First-principles data

## CuGa2PS2 [I-4m2], +4.5% uniaxial strain along [001], other dimensions held
AM05 results
effective mass of electrons: 0.10 m₀